DFT results

Calculations on the band of the O-H stretch of OH bonded to Si (one mode per cell) at the reacting site after the step O-HfCl3* + H2O2 → O-HfCl2(OOH)* + HCl (earlier: HfCl4 binds at O-H and loses Cl as HCl) on SiO2(101) (α-cristobalite, 4.9 single silanols/nm²) (1.6 nm² supercell) with HSE06-D3(BJ) (remark: such values missed their lab check in r2SCAN+rVV10; the product may have lower forms) yield a vibrational frequency in the harmonic approximation of 3866 cm-1.